| crystal | space group | theory | remark | excess enthalpy over a mechanical mixture of Ima2 HfTaGa and Ima2 HfTaSi [meV/atom] |
|---|---|---|---|---|
| monoclinic Hf2Ta2GaSi | C2 | HISS | doubtful: it includes the strain energy of another functional's geometry | -2.309 |